Compound & Space group & System & Functional & Remark & Result \\
\hline
Bi4Sb2Se4S2Te3 & P-1 & - & HSE06+D3 & - & conduction-band effective mass 0.16 m_0 \\
Ca2AgO6I & R3 & neutral Li interstitial, 30-atom cell, from the pure elements & vdW-DF-cx & doubtful: it includes the strain energy of another functional's geometry & defect formation energy -2.6 eV \\
MgZrO3 & R-3 & - & r2SCAN+D3(BJ)-ATM & - & E$_{f}$ -3.4 eV per atom \\
GaAlB$_{2}$As$_{4}$ & Amm2, orthorhombic & Zn-for-Ga substitution ($\mathrm{Zn_{Ga}}$), 1 of 4 replaced & DFT-r2SCAN & - & energy of substitution 0.4 eV \\
Si$_{3}$GeSn$_{2}$ & P3m1, trigonal & Pb-for-Si substitution ($\mathrm{Pb_{Si}}$) (site 5 of 6), 1 of 18 replaced & TM & - & near-Fermi-level density of states (DOS, window half-width ≈ 0.4 eV) 0.193 states/eV per atom \\
Sr$_{4}$AuGa & P4/mmm, tetragonal & (110)-oriented surface, film 8.2 angstroms in thickness & DFT-PBEsol & - & E$_{vac}$ − E$_{F}$ 2.8 eV \\
Mg$_{3}$Cd$_{3}$S$_{2}$Se$_{4}$ & P3m1, trigonal & Br-for-S substitution ($\mathrm{Br_{S}}$) (next to 4 Mg), 1 of 8 replaced & WC & doubtful: it includes the strain energy of another functional's geometry & energy of substitution 1.4 eV \\
VNi & P4/nmm, tetragonal & (110)-oriented surface, film 10.4 angstroms in thickness & DFT-r2SCAN & - & mean nearest-neighbour distance 2.363 angstrom; slab thickness d between the centres of the outermost atoms 8.241 angstrom; shortest interatomic distance d$_{min}$ 2.330 angstrom \\
ScHfRhZn & F-43m, cubic & - & DFT-HSE06 & - & near-Fermi-level density of states (DOS, window half-width ≈ 0.4 eV) 0.424 states/eV per atom \\
Sc$_{2}$RuIr & - & (110) film, ~9 Å thick, outermost Ir replaced by Pt & DFT (LDA) & - & computed bandgap 0.0 eV \\
TaMo & I4/mmm, tetragonal & - & DFT-PBEsol & - & near-Fermi-level density of states (DOS, window half-width ≈ 0.4 eV) 0.643 states/eV per atom \\
Mg5ZnGa4 & P4/mmm & (110) surface, 4.7 Å film & DFT (LDA) & - & near-Fermi-level density of states (DOS, window half-width ≈ 0.2 eV) 0.350 states/eV per atom \\
CaRh$_{3}$Ga$_{2}$ & P6/mmm, hexagonal & Zn-for-Ga substitution ($\mathrm{Zn_{Ga}}$), 1 of 12 replaced & DFT-r2SCAN & - & a 5.576 angstrom; unit cell dimension c 3.802 angstrom; average distance from the dopant site to its 6 nearest neighbors 2.514 angstrom; volumetric strain based on volume per atom -0.144 % \\
AgCu2PSe4 & I-42m & (100) surface, 11.4 Å film & N12-SX & - & computed direct band gap 1.946 eV \\
LaCu$_{2}$Zn$_{4}$ & I4/mmm, tetragonal & (101)-oriented surface, film 12.1 angstroms in thickness & HSEsol & - & near-Fermi-level density of states (DOS, window half-width ≈ 0.2 eV) 0.402 states/eV per atom \\
Ba$_{2}$SrCl$_{6}$ & P-62m, hexagonal & S-for-Cl substitution ($\mathrm{S_{Cl}}$) (12-fold site), 1 of 36 replaced & DFT-r2SCAN & - & energy of substitution 3.3 eV \\